Computed values

Cs2CrS2F4 (C2/m) by r²SCAN+rVV10 -> formation energy from the elements -2.32 eV/atom
Li2MgGe5 (I-42d) by DFT-r2SCAN -> volume 20.8 Å³ per atom
TlAuS2 (P4/mbm) by DFT-HSE06 -> volume 25.9 Å³ per atom
RbCuC2 (P4/mmm) by DFT-r2SCAN -> net magnetic moment μ 0.00 μB per atom
ScCrF6 (Imma) by PET-OMat, harmonic (on a structure that the potential relaxed and DFT didn't) -> lowest zone-center optical phonon frequency (MLIP, imaginary shown as negative) 85 cm^-1, ML-potential frequency of the top Gamma-point phonon excluding the LO shift 586 cm^-1, MLIP-predicted frequency of the softest cell-doubling mode (negative for an unstable mode) 36 cm^-1, largest imaginary phonon frequency from a machine-learning potential (given as negative, 0 if none) 0 cm^-1, highest phonon wavenumber calculated with a machine-learning force field 647 cm^-1, mean phonon frequency ⟨ω⟩ (MLIP) 294 cm^-1
Lu2ZrRh3 (P-3m1) by DFT-PBE -> net magnetic moment μ 0.00 μB per atom
Pb2LuNbO6 (R3) by DFT-r2SCAN -> net magnetic moment μ 0.00 μB per atom
cubic RbPbBr3 (Pm-3m) by r²SCAN+rVV10 -> formation energy from the elements -1.37 eV/atom
LaPt2Al (Cmcm) by DFT-r2SCAN -> ρ 11.21 g/cm^3, energy relative to the most stable decomposition products -22 meV per atom, cohesive energy 5.95 eV/atom, density of states at the Fermi level 0.45 per eV per atom
GdZnIn (P63/mmc) by DFT-r2SCAN -> net magnetic moment μ 2.51 μB per atom
Ca2FeC (Immm) by r²SCAN+rVV10 -> volume 24.2 Å³ per atom
TaTcTe4 (Pc) by DFT-HSE06 -> computed electronic band gap 0.97 eV